Within WC, Au2S (space group Pn-3m) is found to have a calculated direct band gap of 2.022 eV.
Within r²SCAN, Al1 B1 Ga1 N3 (space group P3m1) (at 6 GPa) is found to have a calculated direct band gap of 3.987 eV.